compound  system  method  result
hydroxylated monoclinic HfO$_{2}$($\bar{1}$11) with 2.3 terminal and 2.3 bridging OH/nm²  reaction O-H* + Ta(NtBu)(NEt2)3 → O-Ta(NtBu)(NEt2)2* + HNEt2 (first ligand exchange), periodic surface cell, 1.31 nm²  r²SCAN+rVV10  TS distance between the H and N atoms that become bonded 1.39 Å; TS distance between the Ta and O atoms that become bonded 2.35 Å; TS bond length of the O–H bond that is cleaved 1.13 Å; TS bond length of the Ta–N bond that is cleaved 2.15 Å; lower bound on the imaginary vibrational wavenumber of the transition state 199 cm^-1
reaction cyclo[CH(SiH2)CHCHCHCH]* → cyclo[CH(SiH)CHCHCHCH]* + H* on Ni/Si-terminated NiSi(010) (axes b < a < c)  -  RPBE//rev-vdW-DF2  forward activation barrier from the adsorbed reactant 0.18 eV